First-principles data

## Sb2Te3, recoiling Te atom, tetradymite structure, bonded to 6 Sb, 140-atom cell at 0 K, at r2SCAN+rVV10's lattice, kicked along [0.66 -1 0.34 -0.02], 48° from pointing at a bonded neighbour, on a line that passes 0.9 Å from the Te atom 4.2 Å ahead, one trajectory after a recoil of 15.7 eV
r2SCAN molecular dynamics results
potential energy increase ΔU with respect to the ideal lattice after 883.52 fs: 7.73 eV
potential energy increase ΔU with respect to the ideal lattice after 1326.02 fs: 6.31 eV

## ordered In0.5Ga0.5As, primary knock-on gallium atom, CuAu-ordered zinc blende, 4 As nearest neighbours, 144-atom supercell at 0 K, recoil along [0.79 -1 -0.08], 30° from the nearest bond direction, impact parameter 0.6 Å to the Ga atom 4.1 Å ahead, single trajectory, 13.1 eV recoil energy
r2SCAN molecular dynamics results
potential energy increase ΔU with respect to the ideal lattice after 59.08 fs: 5.72 eV
potential energy increase ΔU with respect to the ideal lattice after 89.02 fs: 8.44 eV
potential energy increase ΔU with respect to the ideal lattice after 128.94 fs: 9.79 eV
potential energy increase ΔU with respect to the ideal lattice after 196.44 fs: 9.63 eV
potential energy increase ΔU with respect to the ideal lattice after 293.42 fs: 8.39 eV
potential energy increase ΔU with respect to the ideal lattice after 435.81 fs: 8.77 eV

## InGaZnO4 (indium gallium zinc oxide), primary knock-on oxygen atom, layered Ga/Zn-ordered structure (b < a < c), 1 Ga + 3 In bonded neighbours, 182-atom box, T = 0 K, kick tilted about 3° from [001], 56° off the nearest bond direction, miss distance 1.7 Å to the O atom 4.5 Å ahead, single 15.7 eV run
RPBE on r2SCAN geometries results
remark: not checked against measurements; may be off, as a trajectory didn't conserve energy well
maximum potential energy along the trajectory relative to the perfect crystal: 11.29 eV

## BN (boron nitride), primary knock-on boron atom, hexagonal BN structure, atom with 3 N neighbours, 192 atoms at 0 K, lattice from r2SCAN+rVV10, recoil direction [1 -0.49 -0.51 -0.02] (31° from a bond), passing 0.1 Å from the B atom 2.5 Å along the path, one run with a 67.5 eV recoil
PBEsol on r2SCAN geometries results
remark: not checked against measurements
maximum potential energy along the trajectory relative to the perfect crystal: 47.36 eV

## AlSb (aluminium antimonide) [No. 216], primary knock-on antimony atom, one simulation of a primary knock-on atom with 4 bonds to aluminum, 0 K cell of 144 atoms, launched with 10.9 eV roughly 3° off [-1-1-1] and 3° from head-on toward a bonded neighbor, launch line passing 0.1 Å from the aluminum atom 2.7 Å ahead
r2SCAN molecular dynamics results
potential energy increase ΔU with respect to the ideal lattice after 7.93 fs: 0.62 eV
potential energy increase ΔU with respect to the ideal lattice after 10.72 fs: 1.17 eV
potential energy increase ΔU with respect to the ideal lattice after 16.61 fs: 2.58 eV
potential energy increase ΔU with respect to the ideal lattice after 23.36 fs: 3.33 eV
potential energy increase ΔU with respect to the ideal lattice after 34.66 fs: 3.32 eV
potential energy increase ΔU with respect to the ideal lattice after 50.39 fs: 4.47 eV